We ran AK13 on tetragonal Ba4SrO5 (I4/m) (+3.38% shear strain between [110] and [001]) and found that its mean electronic relative permittivity is 3.650 and its long-wavelength refractive index (mean over directions) is 1.910.
We ran HSEsol on orthorhombic Mo2Sn3Si (Fmm2) and found that its calculated band gap is 0.00 eV.
When rhombohedral BaCN2 (R-3m) is calculated with LDA, the calculated band gap is 2.67 eV.
When L10 PtPd is calculated with r2SCAN, the resistivity times mean free path, ρλ (in the basal plane) is 4.257 10⁻¹⁶ Ω m² and the resistivity times mean free path, ρλ (along c) is 4.521 10⁻¹⁶ Ω m².